compound; space group; functional; remark; calculated band gap E_g [eV]
Rb2ZnNp3O12; C2/m; HSE06; -; 2.90
AcIClF; R3m; r2SCAN+rVV10; -; 4.11
MgPd6As4; P-6m2; r2SCAN; -; 0.00
C10H10F6N2O4; P21/c; HSE06; -; 5.73
CsLiYCl5; C2/c; HSE06; -; 6.20
LaMg4Rh2; P42/mnm; r2SCAN; -; 0.00
BaIrAl2; R-3m; r2SCAN; -; 0.00
FrTbCdSe3; Cmcm; HSE06; 4f levels left out; 2.95
Ag2CuSiTe4; I-4; r2SCAN+rVV10; -; 0.00
Nb3SeI4Cl3; P3m1; HSE06; -; 1.59
RhPtAs; F-43m; HSE06; -; 0.00
Cs2Cu2TiS4; P42/mcm; r2SCAN+rVV10; -; 1.74
Cs2AuHgCl; P4/nmm; HSE06; -; 0.33
Na3Np4O12; R-3; r2SCAN+U; -; 1.90
C15H14O5; P21; HSE06; -; 4.18
C18H20N4O8; P-1; HSE06; -; 3.01
GaGeI; Cmcm; HSE06; -; 0.89
MnTa2S6; P-1; HSE06; -; 0.77
ScInS2; P63/mmc; GW (G0W0 from r2SCAN); -; 1.24
Hf2Ru5SiB2; P4/mbm; HSE06; -; 0.00
Y3IrO6; R-3; HSE06; -; 3.85
ZnSeO3; Pnma; GW (G0W0 from r2SCAN); -; 5.89
La3Y2Mg3; Immm; r2SCAN; -; 0.00
SrNpO3; Imma; r2SCAN+U; -; 2.35